Computed values

Within DFT-PBEsol, TaRhAl2 (P4/mmm) is found to have a density of 9.367 g/cm^3, a mean nearest-neighbour (NN) spacing of 2.750 Å, an a-axis length of 3.962 Å, a length of lattice vector c of 3.816 Å and an average of the 12 shortest interatomic distances from the Al site of 2.767 Å. GaBP2 (P-4m2, tetragonal) (under biaxial strain of +1% in the (001) plane) was studied in AM05, where its cell volume per atom equals 15.7 Å³ per atom. Nb2CAs MAX phase was studied in rSCAN, where its calculated electronic band gap equals 0.00 eV. As measured, it has a band gap of 0 eV (MAX phase, a metal, no gap). rock-salt MgS (Fm-3m) (at 5 GPa) was studied in DFT-PBEsol, where its lattice thermal conductivity at 300 K, averaged over x, y and z equals 30.10 W/m·K and its κ_l,avg (300 K, no isotope scattering) equals 32.01 W/m·K. TiAg (P4/nmm) was studied in DFT (r2SCAN), where its ab-plane ρ × λ equals 11.45 10⁻¹⁶ Ω m² and its (ρλ)_c equals 20.39 10⁻¹⁶ Ω m². Within DFT-PBE, NiSe2 (Pa-3, cubic) is found to have an electronic density of states near the Fermi level (within about 0.4 eV) of 0.669 states/eV per atom. ordered Mg0.5Cd0.5S (P3m1, trigonal) was studied in PET-OMAD-S (machine-learned potential), where its bulk modulus B_0 equals 57 GPa. HgBeS2 (P3m1, trigonal) was studied in DFT-PBEsol, where its cell volume per atom equals 19.2 Å³ per atom. CuAu-ordered GaAlAs2 (P-4m2) (-2.4% uniaxial strain along [001]) was studied in GFN1-xTB (tight binding), where its cell volume per atom equals 22.7 Å³ per atom. Within DFT (r2SCAN), TiAgS2 (P-3m1, trigonal) is found to have an ab-plane ρ × λ of 10.54 10⁻¹⁶ Ω m² and a (ρλ)_c of 57.82 10⁻¹⁶ Ω m². Within DFT-PBEsol, LiSbTe2 (R-3m, rhombohedral) is found to have a density of 5.824 g/cm^3, a mean nearest-neighbour (NN) spacing of 2.994 Å, an a-axis length of 4.273 Å, a length of lattice vector c of 20.77 Å and an average of the 6 shortest interatomic distances from the Li site of 2.974 Å. Within DFT-PBE, antifluorite K2Te is found to have a calculated minimum direct band gap of 2.348 eV. Zr2HfCN2 (P3m1, trigonal) was studied in DFT-PBEsol, where its ρ(300 K) equals 13.7 micro-ohm cm. CdCl2-type CdBr2 (R-3m) was studied in HSE06@PBE, where its calculated electronic band gap equals 3.77 eV. Experimentally, CdBr2 (R-3m) has a band gap of 4.5 eV. Within DFT-PBEsol, AlBN2 (R3m, rhombohedral) (under biaxial strain of -3% in the (11-20) plane) is found to have a longitudinal sound speed in the polycrystalline material of 11.67 km/s, a v_t (polycrystal) of 6.281 km/s and an elastic Debye temperature θ_D of 1049 K. Al2AuCo (Fm-3m, cubic) was studied in DFT-PBE, where its electronic density of states near the Fermi level (within about 0.2 eV) equals 0.633 states/eV per atom and its Fermi-surface average of v_F equals 4.929 10⁵ m/s. Within MACE-MPA-0 (machine-learned potential), Al5RuTi2 (P4/mmm, tetragonal) is found to have a single-crystal elastic constant C44 of 65.38 GPa, a Poisson's ratio (Hill) of 0.323, a longitudinal sound speed in the polycrystalline material of 6.761 km/s, a v_t (polycrystal) of 3.457 km/s and an elastic Debye temperature θ_D of 463.8 K. Within DFT-PBEsol, cubic ReO3 (Pm-3m) (at 10 GPa) (remark: without LO-TO splitting) is found to have a maximum zone-center phonon frequency (no LO-TO splitting) of 793 cm⁻¹. WC-type MoP was studied in DFT-PBEsol, where its a-axis length equals 3.207 Å, its length of lattice vector c equals 3.173 Å, its density equals 7.459 g/cm^3, its mean nearest-neighbour (NN) spacing equals 2.438 Å, its shortest P–neighbor distance in the first coordination shell equals 2.438 Å and its maximum first-shell P–neighbour separation r_max equals 2.438 Å. When it is measured, a = 3.23, c = 3.207 Å (WC type, hexagonal) and the density is 7.34 g/cm³. Within DFT-PBEsol, CuAu-ordered In0.5Ga0.5P is found to have a calculated electronic band gap of 0.91 eV. Experiment gives In0.5Ga0.5P (phase not stated) a band gap of 1.83 eV (p-type layer in tandem cell). CaMgS2 (P4/mmm) was studied in DFT-PBE, where its bulk modulus B_0 equals 63 GPa. ordered Si0.5Sn0.5 (P-6m2, hexagonal) was studied in DFT-PBEsol, where its bulk modulus B_0 equals 62 GPa. ordered In0.5Al0.5N (R-3m, rhombohedral) (strained +1.12% in shear between [1-100] and [0001]) was studied in DFT (LDA), where its strain energy equals 0.519 meV atom⁻¹ and its shearing stress (τ) equals 1.451 GPa. Within DFT-PBEsol, Au3CsSe2 (P-3m1, trigonal) is found to have an elastic Debye temperature θ_D of 93.47 K.